Computed values

KAlSbH (space group R3m) was studied in WC, where its bulk modulus equals 27 GPa.

Within HSE06, SrW2Si2C (space group P4/mmm) is found to have a bulk modulus of 166 GPa.

Within SevenNet-0+D3(BJ) (machine-learned potential), LiSr$_2$BiO (space group P4/mmm, tetragonal) is found to have a bulk modulus of 49 GPa.

Within HISS, BaMgGa$_3$ (space group I-4m2, tetragonal) is found to have a bulk modulus of 47 GPa.

Mg$_3$Cu$_2$Tl (space group P4/mmm, tetragonal) was studied in PBEsol, where its bulk modulus equals 54 GPa.

Ca$_2$Zr$_3$O$_8$ (space group C2/m, monoclinic) was studied in SevenNet-0 (machine-learned potential), where its bulk modulus equals 105 GPa.

Within PBEsol, Ti$_4$PAsBi$_2$ (space group P2/m, monoclinic) is found to have a bulk modulus of 103 GPa.

Within PET-MAD-S 1.6 (machine-learned potential), Zr$_5$Nb$_3$Pd$_2$ (space group Amm2, orthorhombic) is found to have a bulk modulus of 103 GPa.

Within PET-OMAD-S (machine-learned potential), AgZnSn (space group F-43m, cubic) is found to have a bulk modulus of 72 GPa.

Ti$_2$Pt$_2$InSb (space group I-42d, tetragonal) was studied in PBEsol, where its bulk modulus equals 148 GPa.

Within PBEsol, MgPbSn$_2$Te$_4$ (space group P2/m, monoclinic) is found to have a bulk modulus of 47 GPa.

Within PBEsol, BaSr$_4$N$_2$Te$_2$ (space group C2/m, monoclinic) is found to have a bulk modulus of 31 GPa.

BeZnPb$_2$P$_2$As$_2$ (space group P1, triclinic) was studied in PET-OMat-S (machine-learned potential), where its bulk modulus equals 55 GPa.

Within PET-OMat-S (machine-learned potential), NaAgZnSiTe$_4$ (space group I-4, tetragonal) is found to have a bulk modulus of 31 GPa.

Within HSE06, ZnCdSi$_2$P$_3$As (space group P1, triclinic) is found to have a bulk modulus of 83 GPa.

Within PBEsol, Ca$_2$Zn$_2$S$_3$Se (space group Pm, monoclinic) is found to have a bulk modulus of 53 GPa.

Within PET-OMat-S (machine-learned potential), NbNi$_5$ (space group P-62m, hexagonal) is found to have a bulk modulus of 206 GPa.

BeCdSe$_2$ (space group Pmc2$_1$, orthorhombic) was studied in PET-OMat-S (machine-learned potential), where its bulk modulus equals 56 GPa.

Within PBEsol, Cu$_6$Ag$_2$Ge (space group Imm2, orthorhombic) is found to have a bulk modulus of 142 GPa.

Within PBEsol, Ca$_3$ZnO$_4$ (space group Cmmm, orthorhombic) is found to have a bulk modulus of 124 GPa.

Within PBEsol, Sr$_2$Ni$_2$In$_5$Sn (space group C2, monoclinic) is found to have a bulk modulus of 60 GPa.

Within MACE-MPA-0 (machine-learned potential), Ag2Ni3Sn2 (space group R-3m) is found to have a bulk modulus of 98 GPa.

Within PBEsol, Ca$_2$HFCl$_2$ (space group P-4m2, tetragonal) is found to have a bulk modulus of 53 GPa.

Na$_2$AcYSe$_4$ (space group P2/m, monoclinic) was studied in SevenNet-0 (machine-learned potential), where its bulk modulus equals 34 GPa.